revPBE run on AlP, (110) film, about 8 Å thick, with Sb for the outermost P finished: electron affinity = 4.07 eV
DFT-PBE run on rock-salt burnt lime (space group Fm-3m, No. 225), (110) face, film thickness 13.7 Å finished: electron affinity = 1.43 eV; vs expt.: CaO (Fm-3m): electron affinity 0.8 eV (approximate)
r²SCAN+rVV10 run on xenotime yttrium(III) phosphate, (110) face, film thickness 9.7 Å finished: electron affinity = 2.28 eV
rev-vdW-DF2 run on SnPt2S6 (space group C2/m, No. 12), atomically thin sheet, 2-layer stack finished: electron affinity = 5.02 eV
PBE+D3(BJ) run on HfZr2S6 (space group C2/m), sheet, 2 layers finished: electron affinity = 5.33 eV
PBE+D3(BJ) run on Hf2N2ClBr (space group R3m), sheet, 1 layer (remark: doubtful) finished: electron affinity = 4.11 eV
PBE+D3(BJ) run on HfZrSeS5 (space group Pm), sheet, 1 layer (remark: doubtful) finished: electron affinity = 4.80 eV
rSCAN run on hexagonal-diamond germanium (space group P6_3/mmc, No. 194), (10-10) face, film thickness: 6.9 Å, termination: H finished: electron affinity = 3.50 eV